Simulation summary

Na2H8AsPO10 (Pm) was studied in SCAN (remark: doubtful: it includes the strain energy of another functional's geometry), where its mixing energy relative to NaH₄AsO₅ and NaH₄PO₅ in the P21/m structure equals 0.509 meV atom⁻¹.